compound, space group, system, method, remark, directionally averaged hole effective mass (harmonic mean) [m0]
pyrochlore In2Ge2O7, -, "+1.5% biaxial strain parallel to (111), zero out-of-plane strain", PBEsol, doubtful, 1.849
triclinic C6H4F8N2O6, P-1, -, r2SCAN+rVV10, doubtful, 5.037